Calculated properties

[PBEsol] NiCoSi2 (110) (Pmm2, no. 25), 4.3 Å thick: magnetization M = 0.00 μB/atom
[PBEsol] FeCrAs (100) (P4/nmm, no. 129), 5.4 Å thick (remark: doubtful): magnetization M = 0.97 μB/atom
[PBE] CuRu3 (Pm-3m): magnetization M = 0.38 μB/atom
[PBEsol] FeNi (100) (Pmmn, no. 59), 6.3 Å thick: magnetization M = 1.72 μB/atom
[r²SCAN] Ni3Cr (P-6m2, no. 187): magnetization M = 0.45 μB/atom
[PBE] CoFe3, thin (010)-oriented layer, thickness ≈ 8 Å, indexed as {110} in the underlying cubic cell, Pd substituted for the outermost Co: magnetization M = 2.23 μB/atom
[r²SCAN] FeNiB (Fmmm): magnetization M = 0.82 μB/atom
[HSE06] CrSBr, freestanding sheet: magnetization M = 1.00 μB/atom
[LDA] Co5Fe2 (C2/m, no. 12): magnetization M = 1.86 μB/atom
[WC] Fe2CuPdN (P4/mmm): magnetization M = 1.09 μB/atom
[PBE+rVV10L] In3TiO6 (R3, no. 146): magnetization M = 0.05 μB/atom
[PBE] FeMoSi2, (001) film, about 9 Å thick (on the ordered crystal's own axes), with Cr for the outermost Mo: magnetization M = 0.61 μB/atom